Simulation summary

| formula | case | method | remark | energy change from the stoichiometric interface relative to O2 and H2 at 0 K, uncorrected [eV per OH added] |
|---|---|---|---|---|
| shorted metal-ferroelectric-metal structure of Pca2_1 Hf0.5Zr0.5O2(001) with N-terminated TiN(111) as top and bottom electrodes | 8 cation planes thick, ordered alloy, rock-salt TiN strained to fit the film, abrupt single-domain model, polarization counted from cubic fluorite, with 1/2 O added and 1/2 H added for each outermost cation at its top interface, polarized toward the top interface | LDA on r2SCAN+rVV10 geometries | not checked against measurements; an electrode reconstructed; an electrode reconstructed in the reference capacitor; includes any change in the interface's reconstruction | -2.91 |
| ferroelectric o-phase (Pca21) ZrO2 (001) layer between two grounded W (110) contacts | 8 cation planes thick, bcc W strained to fit the film, abrupt single-domain model, polarization counted from cubic fluorite, with 1/2 O added and 1/2 H added for each outermost cation at its top interface, polarized away from the top interface | PBEsol on r2SCAN+rVV10 geometries | not checked against measurements; includes any change in the interface's reconstruction | -4.41 |
| shorted metal-ferroelectric-metal structure of Pca2_1 HfO2(001) with Ti-terminated TiN(111) as top and bottom electrodes | 8 cation planes thick, rock-salt TiN strained to fit the film, abrupt single-domain model, polarization counted from cubic fluorite, with 1/2 O added and 1/2 H added for each outermost cation at its top interface, polarized away from the top interface | PBEsol on r2SCAN+rVV10 geometries | not checked against measurements; includes any change in the interface's reconstruction | -5.67 |